DFT results

When LaNdCl6 (space group P-6) is calculated with r2SCAN+rVV10, the dNN(Nd–Cl) is 2.91 Å and the dNN(La–Cl) is 2.94 Å.
When Sc5Ni2Cu (space group I4/mcm, no. 140) is calculated with DFT (r2SCAN), the dNN(Ni–Ni) is 2.61 Å, the dNN(Sc–Ni) is 2.66 Å and the dNN(Sc–Cu) is 2.93 Å.
When K2HBO2 (space group Cmc21) is calculated with DFT (r2SCAN), the dNN(H–B) is 1.27 Å, the dNN(B–O) is 1.34 Å and the dNN(K–O) is 2.66 Å.
When Tl3LaPu2Se6 (space group C2/m) is calculated with r2SCAN+rVV10, the dNN(Pu–Se) is 2.93 Å, the dNN(La–Se) is 3.00 Å and the dNN(Tl–Se) is 3.28 Å.
When Ca6AgGa5 (space group Cmmm, no. 65) is calculated with DFT (r2SCAN), the dNN(Ca–Ga) is 3.15 Å and the dNN(Ca–Ag) is 3.17 Å.
When CeBr2Cl (space group Cmcm) is calculated with r2SCAN+rVV10, the dNN(Ce–Cl) is 2.78 Å and the dNN(Ce–Br) is 3.05 Å.
We ran r2SCAN+U on Li6Np2O7 (space group P-1, no. 2) and found that its dNN(Li–O) is 1.88 Å and its dNN(Np–O) is 2.16 Å.
We ran r2SCAN+U on Ra2MnThO6 (space group Fm-3m, no. 225) and found that its dNN(Mn–O) is 1.95 Å, its dNN(Th–O) is 2.29 Å and its dNN(Ra–O) is 3.00 Å.
When Mg(NO3)3 (space group Cc) is calculated with DFT (r2SCAN), the dNN(N–O) is 1.22 Å and the dNN(Mg–O) is 2.06 Å.
We ran DFT (r2SCAN) on La2O2(SO4) (space group C2/c, no. 15) and found that its dNN(S–O) is 1.47 Å and its dNN(La–O) is 2.38 Å.
When SrIn3Ga (space group I4mm) is calculated with DFT (r2SCAN), the dNN(In–Ga) is 2.64 Å and the dNN(Sr–In) is 3.64 Å.
We ran DFT (r2SCAN) on BaInIrO6 (space group P312, no. 149) and found that its dNN(Ir–O) is 1.90 Å, its dNN(In–O) is 2.16 Å and its dNN(Ba–O) is 2.70 Å.